Simulation summary

2H-WS2 (space group P63/mmc), Al substituting for W, 25% Al | rev-vdW-DF2 | calculated electronic gap between occupied and empty levels: 0.000 eV
Cd3S2Se (space group R3), selenium-site arsenic (site 2 of 2), sublattice concentration 1/4 | vdW-DF2 | calculated electronic gap between occupied and empty levels: 0.000 eV
β-BaO14P4V2, vanadium-site titanium, sublattice concentration 1/4 | HSE06 | calculated electronic gap between occupied and empty levels: 2.053 eV | total spin magnetic moment of the cell: 7 Bohr magnetons | largest on-site spin moment: 1.658 Bohr magnetons
indium aluminum arsenide InAl2As3 (space group P3m1), neutral vacancy on the arsenic sublattice (site 3 of 6), 36 atoms per supercell | r²SCAN | calculated electronic gap between occupied and empty levels: 0.000 eV | calculated widest gap in the density of states around EF: 0.303 eV
MgCr2Te4 (space group I41/amd), Ti substituting for Cr, 1 in 8 | PBEsol (remark: doubtful: the moment doesn't fit the electron count, so bands are partly filled on this k-mesh) | calculated electronic gap between occupied and empty levels: 0.000 eV
CaN4Sc2Si (space group Cmcm), neutral vacancy on the scandium sublattice, 48 atoms per supercell | HISS | calculated electronic gap between occupied and empty levels: 0.045 eV | total spin magnetic moment of the cell: 3 Bohr magnetons | largest on-site spin moment: 0.751 Bohr magnetons
As2Ga8P3Sb3 (space group P3m1) | PBEsol+D3 | calculated electronic gap between occupied and empty levels: 0.000 eV
alpha-PbO2-type GeO2 (space group Pbcn), germanium-site sodium, sublattice concentration 1/16 | RS-DDH | calculated electronic gap between occupied and empty levels: 2.190 eV | total spin magnetic moment of the cell: 3 Bohr magnetons | largest on-site spin moment: 0.677 Bohr magnetons
S2Se2SnZr (space group P-1), tin-site aluminum, sublattice concentration 1/4 | HSE06+D3(BJ) | calculated electronic gap between occupied and empty levels: 0.000 eV
Hf4SSe3Te4 (space group Pm), neutral vacancy on the hafnium sublattice (site 1 of 4), 24 atoms per supercell | LDA | calculated electronic gap between occupied and empty levels: 0.000 eV
monoclinic P4Ru, phosphorus-site lead (next to 3 P and 1 Ru), sublattice concentration 1/24 | SOGGA | calculated electronic gap between occupied and empty levels: 0.000 eV
zircon LuO4V, lutetium-site erbium, sublattice concentration 1/6 | HSE06 | calculated electronic gap between occupied and empty levels: 4.589 eV | total spin magnetic moment of the cell: 3 Bohr magnetons | largest on-site spin moment: 2.975 Bohr magnetons